DFT results

Li2NiAlO4 [C2/m], +3% biaxial strain in the (001) plane, other dimensions held
functional: PET-OMat-S (machine-learned potential)
strain energy: 13.21 meV atom⁻¹
average in-plane stress (tensile positive): 7.723 GPa

CuPt-ordered InP0.5As0.5, +0.5% uniaxial strain along [0001]
functional: DFT (PBEsol)
strain energy: 0.189 meV atom⁻¹
tension-positive uniaxial stress: 0.473 GPa

ordered Hf0.5Zr1.5Cu [P2/m], +4.5% shear strain between [001] and [010]
functional: PET-OMat-S (machine-learned potential)
strain energy: 6.434 meV atom⁻¹
shear stress: 2.372 GPa

VTaO4 [Cmmm], +2.4% uniaxial strain along [001]
functional: PET-OMat-S (machine-learned potential)
strain energy: 6.514 meV atom⁻¹
tension-positive uniaxial stress: 7.476 GPa

BaPb2C2O6F2 [R-3m], -2.25% biaxial strain in the (10-10) plane
functional: rev-vdW-DF2
strain energy: 4.640 meV atom⁻¹
average in-plane stress (tensile positive): -2.166 GPa

ordered AlSeCl0.5Br0.5 [Pmm2], -1.2% biaxial strain in the (001) plane
functional: PET-MAD-S 1.6+D3(BJ) (machine-learned potential)
strain energy: 2.829 meV atom⁻¹
average in-plane stress (tensile positive): -1.694 GPa

Ga7P4As3 [R3], +1% biaxial strain in the (0001) plane
functional: DFT (PBEsol)
strain energy: 2.384 meV atom⁻¹
average in-plane stress (tensile positive): 1.755 GPa

ordered BaHf0.5Zr0.5O3 [Fm-3m], -0.5% biaxial strain in the (001) plane
functional: PET-OMat-S (machine-learned potential)
strain energy: 0.791 meV atom⁻¹
average in-plane stress (tensile positive): -1.710 GPa

ScGaO3 [C2/m], +3.38% shear strain between [001] and [010]
functional: PET-OMat-S (machine-learned potential)
strain energy: 2.446 meV atom⁻¹
shear stress: 1.894 GPa

tetragonal zircon BiVO4 [I41/amd], -2.4% uniaxial strain along [110]
functional: SevenNet-0 (machine-learned potential)
strain energy: 1.011 meV atom⁻¹
tension-positive uniaxial stress: -0.913 GPa

LiSbTe2 [R-3m], -3% biaxial strain in the (0001) plane, other dimensions held
functional: PET-OMAD-S (machine-learned potential)
strain energy: 13.36 meV atom⁻¹
average in-plane stress (tensile positive): -2.682 GPa

GeSi2N4 [P21/m], -3.6% biaxial strain in the (001) plane
functional: PET-MAD-S 1.6 (machine-learned potential)
strain energy: 39.82 meV atom⁻¹
average in-plane stress (tensile positive): -16.91 GPa

InGaO3 [Cm], +3.6% biaxial strain in the (001) plane
functional: DFT (PBEsol)
strain energy: 16.18 meV atom⁻¹
average in-plane stress (tensile positive): 6.335 GPa

Mg2Zn4SSe5 [P3m1], +0.8% biaxial strain in the (0001) plane
functional: DFT (PBE)
strain energy: 0.982 meV atom⁻¹
average in-plane stress (tensile positive): 0.807 GPa

half-Heusler TiNiSi, +1.6% uniaxial strain along [111], other dimensions held
functional: DFT (PBE)
strain energy: 3.023 meV atom⁻¹
tension-positive uniaxial stress: 4.481 GPa

Ba3HfTi2O9 [Pmm2], +1.6% biaxial strain in the (001) plane, other dimensions held
functional: DFT (PBE)
strain energy: 7.320 meV atom⁻¹
average in-plane stress (tensile positive): 5.436 GPa

ordered Sn0.5Ge0.5O2 [P21/c], -0.5% biaxial strain in the (001) plane
functional: DFT (PBEsol)
strain energy: 0.684 meV atom⁻¹
average in-plane stress (tensile positive): -1.699 GPa

zinc-blende cadmium selenide [F-43m], +2% biaxial strain in the (001) plane
functional: bond-order (force field)
strain energy: 4.327 meV atom⁻¹
average in-plane stress (tensile positive): 1.240 GPa

rutile VO2 [P42/mnm], -1% uniaxial strain along [001]
functional: PET-OMat-S (machine-learned potential)
remark: doubtful: it relaxed to a cell whose proportions differ from the given one's by over 8%
strain energy: 0.865 meV atom⁻¹
tension-positive uniaxial stress: -2.542 GPa

ordered Cd0.25Zn0.75Se0.5Te0.5 [Pm], -1.2% biaxial strain in the (001) plane
functional: DFT (PBEsol)
strain energy: 2.502 meV atom⁻¹
average in-plane stress (tensile positive): -1.132 GPa

Pb3ZrTi2O9 [P4mm], +1.5% biaxial strain in the (001) plane, other dimensions held
functional: SevenNet-l3i5 (machine-learned potential)
strain energy: 4.909 meV atom⁻¹
average in-plane stress (tensile positive): 3.488 GPa

Li2O [Fm-3m], +1.2% biaxial strain in the (110) plane
functional: PET-MAD-S 1.6 (machine-learned potential)
strain energy: 1.538 meV atom⁻¹
average in-plane stress (tensile positive): 2.546 GPa

K2NiF4-type Ba2ZrO4, +1.5% uniaxial strain along [110]
functional: PET-OMAD-S+D3(BJ) (machine-learned potential)
strain energy: 1.849 meV atom⁻¹
tension-positive uniaxial stress: 2.392 GPa

α-WB [I41/amd], +1.6% biaxial strain in the (001) plane, other dimensions held
functional: MACE-MPA-0 (machine-learned potential)
strain energy: 15.53 meV atom⁻¹
average in-plane stress (tensile positive): 14.17 GPa